Calculated properties

Calculations on Al$_{2}$Ga$_{4}$P$_{3}$Sb$_{3}$ in P$\bar{4}$m2, no. 115 (+2.4% uniaxial strain along [110], other dimensions held) with HSE06@PBE yield a computed bandgap of 0.74 eV.